We ran r²SCAN on Ta7Mo (Cmmm) and found that its magnetic moment is 0.00 μB per atom.
When a Ga_La center in cubic lanthanum(III) oxide (Ia-3) is calculated with r2SCAN, against HSE06's band edges, the donor CTL below the CB minimum is 3.89 eV, the E_A − E_V is 3.96 eV and the deepest defect energy level (above the VBM or below the CBM, whichever is closer) is 1.04 eV.
We ran r²SCAN on the (0 0 1) surface of Sc4HfN5 (I4/mmm) and found that its r2SCAN molecular adsorption energy of H2 is -0.08 eV.
We ran HSE on Sb3AsTe6 (R3m) and found that its calculated band gap E_g is 0.60 eV.